evGW0 run on Zn2Sn2AsP3 (space group C2) finished: computed bandgap energy = 1.47 eV
an optimally tuned hybrid with spin-orbit coupling run on M-fergusonite LuNbO4 finished: computed bandgap energy = 5.79 eV
r2SCAN+rVV10 run on HgGa4Sb4Te (space group R3m) finished: computed bandgap energy = 0.21 eV
r²SCAN run on Ti3GeO8 (space group P2/m) finished: computed bandgap energy = 2.02 eV
HSE06 run on ordered CdTe0.5Se0.25S0.25 (space group I-42m) finished: computed bandgap energy = 1.34 eV
r²SCAN run on Ti3VC4 (space group Cmmm) finished: computed bandgap energy = 0.00 eV
HSE06 run on Ga2GeTe (space group I-42d) finished: computed bandgap energy = 1.03 eV
r2SCAN+rVV10 run on zinc-blende Ge0.5Si0.5 finished: computed bandgap energy = 0.72 eV; vs expt.: Ge0.5Si0.5 (alloy, amorphous): optical gap = 1.45 eV (film, hydrogenated a-Si,Ge:H, about 50 at.% Ge, glow discharge, Tauc plot)
HSE06 run on rhombohedral Sb2Te3 finished: computed bandgap energy = 0.64 eV; vs expt.: band gap = 0.3 eV (tetradymite, 298 K)
r²SCAN run on Hf2Ti2N3 (space group C2/m) finished: computed bandgap energy = 0.00 eV
r²SCAN run on Sc2Pd3 (space group Cmcm) finished: computed bandgap energy = 0.00 eV
HSE06 run on BaAs2P (space group C2/m) finished: computed bandgap energy = 0.34 eV
HSE06 run on CaBi2Ta2O9 (space group Cmc21) finished: computed bandgap energy = 4.28 eV
r²SCAN run on CuGa3As2Te2 (space group P-4m2) finished: computed bandgap energy = 0.32 eV
r²SCAN run on La5Ga2Bi (space group I4/mcm) finished: computed bandgap energy = 0.00 eV
HSE06 run on double perovskite Ba2YSbO6 (space group Fm-3m) finished: computed bandgap energy = 5.73 eV